{"compound": "ZrVSi2O7", "space_group": "C2", "method": "r²SCAN+U and HSE06", "remark": "signs depend on the cell's orientation", "piezoelectric polarisation per unit strain, e34 [C/m2]": 0.19, "piezoelectric polarisation per unit strain, e36 [C/m2]": -0.03}
{"compound": "GeAs4S8", "space_group": "F-43m", "method": "DFT (r2SCAN)", "Frohlich constant for electrons": 0.801, "electron polaron binding energy [meV]": 22, "polaron mass for electrons [m0]": 0.33, "Fröhlich α (holes)": 1.30, "binding energy of the hole polaron [meV]": 36, "polaronic hole mass [m0]": 0.93}
{"compound": "Ba2Mn2OSe2F2", "space_group": "I4/mmm", "method": "hybrid DFT (HSE06)", "high-frequency dielectric constant ε∞": 4.59, "n": 2.14, "optical anisotropy Δn": 0.204, "normal-incidence reflectance below the band gap": 0.132, "αe [Å³ per formula unit]": 23.3}
{"compound": "Ba4Hf3S10", "space_group": "I4/mmm", "system": "electrons", "method": "HSE06 with spin–orbit coupling", "(S²σ/τ)_max at T = 300 K [×10¹⁰ W/(m K² s)]": 6.1, "(S²σ/τ)_max at T = 600 K [×10¹⁰ W/(m K² s)]": 13, "(S²σ/τ)_max at T = 900 K [×10¹⁰ W/(m K² s)]": 21}
{"compound": "GeAsSe", "space_group": "Pnna", "method": "r²SCAN with spin–orbit coupling", "intrinsic Seebeck coefficient along the a axis at 900 K [μV K⁻¹]": -848, "thermoelectric power of the undoped crystal parallel to the b axis at 900 K [μV K⁻¹]": -646, "intrinsic c-axis thermopower at 900 K [μV K⁻¹]": -486}
{"compound": "inverse weberite MnVF5·2H2O", "method": "r²SCAN+U", "square root of the per-axis mean-square displacement (MSD) of Mn at 298 K [Å]": 0.101, "square root of the per-axis mean-square displacement (MSD) of V at 298 K [Å]": 0.083, "square root of the per-axis mean-square displacement (MSD) of O at 298 K [Å]": 0.165, "square root of the per-axis mean-square displacement (MSD) of H at 298 K [Å]": 0.198, "square root of the per-axis mean-square displacement (MSD) of F at 298 K [Å]": 0.128}
{"compound": "Sr2Ti4O9F2", "space_group": "C2/m", "system": "at 300 K", "method": "DFT (r2SCAN)", "a-axis lattice thermal conductivity of a single 100 nm grain [W m-1 K-1]": 1.8, "b-axis κph within one 100 nm crystallite [W m-1 K-1]": 2.9, "lattice thermal conductivity κL of an individual 100 nm crystallite along the c axis [W m-1 K-1]": 1.9}
{"compound": "CuGaAlO4", "space_group": "P4122", "method": "DFT (r2SCAN)", "square root of the per-axis mean-square displacement (MSD) of Cu at 0 K [Å]": 0.039, "square root of the per-axis mean-square displacement (MSD) of Ga at 0 K [Å]": 0.035, "square root of the per-axis mean-square displacement (MSD) of Al at 0 K [Å]": 0.043, "square root of the per-axis mean-square displacement (MSD) of O at 0 K [Å]": 0.051}